Simulation summary

When the Ge-N pair (Ge_Al–N_i) in wurtzite AlN in P63mc (charge +1, spin 1/2, about Cs symmetry, nucleus: N with 1 Ge at 1.84 Å and 3 Al at 1.89 to 1.94 Å, 2.82 Å from the atom with the most spin, mean of 2 alike) is calculated with hybrid DFT (HSE06), the smallest-magnitude principal value of the ¹⁴N hyperfine tensor is 1.84 MHz, the ¹⁴N HFC principal value Aii (second largest in magnitude) is 1.87 MHz, the ¹⁴N hyperfine A-tensor eigenvalue with the largest absolute value is 4.56 MHz and the core spin-polarisation contribution to the ¹⁴N Fermi contact term is -0.70 MHz.
We ran hybrid DFT (HSE06) on B on Si's site next to Mg on Si's site in beta-Si3N4 in P63/m (charge -2, spin 1/2, about Cs symmetry, nucleus: N with 1 B at 1.60 Å and 2 Si at 1.72 to 1.73 Å, 2.52 Å from the atom with the most spin, mean of 2 alike) and found that its smallest-magnitude principal value of the ¹⁴N hyperfine tensor is 5.33 MHz, its ¹⁴N HFC principal value Aii (second largest in magnitude) is 5.37 MHz, its ¹⁴N hyperfine A-tensor eigenvalue with the largest absolute value is 11.8 MHz and its core spin-polarisation contribution to the ¹⁴N Fermi contact term is -1.84 MHz.
When the C-vacancy pair (C_B–V_B) in h-BN (at the measured lattice, charge 0, spin 1, about Cs symmetry, nucleus: N with 2 B at 1.39 to 1.41 Å, 2.73 Å from the atom with the most spin) is calculated with hybrid DFT (HSE06) (remark: not fully relaxed), the smallest-magnitude principal value of the ¹⁴N hyperfine tensor is 31.6 MHz, the ¹⁴N HFC principal value Aii (second largest in magnitude) is 33.6 MHz, the ¹⁴N hyperfine A-tensor eigenvalue with the largest absolute value is 87.8 MHz and the core spin-polarisation contribution to the ¹⁴N Fermi contact term is -18.3 MHz.